DFT results

Cmcm Fe3Al2Si4(001) on P63/mmc LaSeF(0001) by r2SCAN+rVV10 => minimum interfacial distance 2.36 angstrom, interfacial dipole -0.58 eV